First-principles data

crystal, space group, theory, effective density of valence states at 300 K [per cm³], distance to the next valence band of its spin [eV], distance to the valence top of the other spin [eV]
Bi2MgVO6, No. 14, r2SCAN+U, 9.7e+19, 0.05, 0.76